With harmonic transition-state theory on optB88-vdW//rev-vdW-DF2, we obtain for the F-transfer step from adsorbed CF2 to the Rh(111) surface, CF2* → CF* + F* (remark: the same calculation in rev-vdW-DF2 missed its lab check on barriers) a log10 of the rate constant of the forward reaction in s⁻¹ at 200 °C of 9.2, a log10 of the rate constant of the forward reaction in s⁻¹ at 300 °C of 9.8, a log10 of the rate constant of the forward reaction in s⁻¹ at 400 °C of 10.3 and a log10 of the reverse rate coefficient in s⁻¹ per surface site at 300 °C, for unit coverages of the reacting species of 3.6.
Calculations on CpAl(N(CH3)2)(ads) → Al(N(CH3)2)(ads) + Cp(ads) on the Al/Sc-terminated (111) surface of Al3Sc with harmonic transition-state theory on optB88-vdW//rev-vdW-DF2 (remark: the same calculation in rev-vdW-DF2 missed its lab check on barriers) yield a log10 of the rate constant of the forward reaction in s⁻¹ at 200 °C of 7.8, a log10 of the rate constant of the forward reaction in s⁻¹ at 300 °C of 8.7, a log10 of the rate constant of the forward reaction in s⁻¹ at 400 °C of 9.3 and a log10 of the reverse rate coefficient in s⁻¹ per surface site at 300 °C, for unit coverages of the reacting species of 4.8.
Calculations on the bond-breaking step that turns adsorbed CH3CHCH into adsorbed CH3CHC plus hydrogen adatom on Al/Co-terminated CoAl(110) with harmonic transition-state theory on r²SCAN+rVV10//rev-vdW-DF2 (remark: the same calculation in rev-vdW-DF2 missed its lab check on barriers; the slab's lower magnetic state isn't used) yield a log10 of the rate constant of the forward reaction in s⁻¹ at 200 °C of 10.8, a log10 of the rate constant of the forward reaction in s⁻¹ at 300 °C of 11.3, a log10 of the rate constant of the forward reaction in s⁻¹ at 400 °C of 11.7 and a log10 of the reverse rate coefficient in s⁻¹ per surface site at 300 °C, for unit coverages of the reacting species of 4.7.
With harmonic transition-state theory on RPBE//rev-vdW-DF2, we obtain for dissociation of adsorbed IrCl(CO)2 into adsorbed Ir(CO)2 and an adsorbed Cl atom on Si-terminated IrSi(011) (axes b < a < c) a log10 of the rate constant of the forward reaction in s⁻¹ at 200 °C of 4.9, a log10 of the rate constant of the forward reaction in s⁻¹ at 300 °C of 6.3, a log10 of the rate constant of the forward reaction in s⁻¹ at 400 °C of 7.3 and a log10 of the reverse rate coefficient in s⁻¹ per surface site at 300 °C, for unit coverages of the reacting species of 0.7.
With harmonic transition-state theory on RPBE//rev-vdW-DF2, we obtain for (CH3)3CNH2(ad) → CH3C(CH2)(CH3)NH2(ad) + H(ad) on β-Mo2N(001) (Mo/N-terminated) a log10 of the rate constant of the forward reaction in s⁻¹ at 200 °C of 4.0, a log10 of the rate constant of the forward reaction in s⁻¹ at 300 °C of 5.5, a log10 of the rate constant of the forward reaction in s⁻¹ at 400 °C of 6.5, a log10 of the reverse rate coefficient in s⁻¹ per surface site at 300 °C, for unit coverages of the reacting species of 5.6 and a log10 of the reaction probability per incident gas molecule at 300 °C of -8.4.
With harmonic transition-state theory on optB88-vdW//rev-vdW-DF2, we obtain for the surface reaction CoCl2_ads + H_ads → CoCl_ads + HCl_ads on Si-terminated CoSi2(111) (remark: the same calculation in rev-vdW-DF2 missed its lab check on barriers; the saddle is only one stage's, and another may be higher; DFT didn't follow the whole path) a log₁₀(k1/s⁻¹), forward step, per site with θ = 1 for each adsorbed reactant, T = 200 °C of 2.5, a log₁₀(k1/s⁻¹), forward step, per site with θ = 1 for each adsorbed reactant, T = 300 °C of 4.5, a log₁₀(k1/s⁻¹), forward step, per site with θ = 1 for each adsorbed reactant, T = 400 °C of 5.9 and a log10 of the reverse rate coefficient in s⁻¹ per surface site at 300 °C, for unit coverages of the reacting species of 11.6.
Calculations on the reaction Ru(EtCp)(dmpd)* + H* → Ru(dmpd)* + EtCpH* on Ru(10-15) (EtCpH: 1-ethylcyclopentadiene, dmpd: 2,4-dimethylpentadienyl) with harmonic transition-state theory on optB88-vdW//rev-vdW-DF2 (remark: the same calculation in rev-vdW-DF2 missed its lab check on barriers; the path may rise further; the barrier may be far too high, as the path may not begin at the reactant's lowest pose; only an estimate, as no saddle converged) yield a log₁₀(k1/s⁻¹), forward step, per site with θ = 1 for each adsorbed reactant, T = 200 °C of -5.4, a log₁₀(k1/s⁻¹), forward step, per site with θ = 1 for each adsorbed reactant, T = 300 °C of -2.2, a log₁₀(k1/s⁻¹), forward step, per site with θ = 1 for each adsorbed reactant, T = 400 °C of 0.1 and a log10 of the reverse rate coefficient in s⁻¹ per surface site at 300 °C, for unit coverages of the reacting species of -12.4.
With harmonic transition-state theory on rev-vdW-DF2, we obtain for the H-transfer step from adsorbed MoH2 to the Mo(110) surface, MoH2* → MoH* + H* (remark: this method missed its lab check on barriers) a log10 of the rate constant of the forward reaction in s⁻¹ at 200 °C of 11.0, a log10 of the rate constant of the forward reaction in s⁻¹ at 300 °C of 11.4, a log10 of the rate constant of the forward reaction in s⁻¹ at 400 °C of 11.7 and a log10 of the reverse rate coefficient in s⁻¹ per surface site at 300 °C, for unit coverages of the reacting species of 11.4.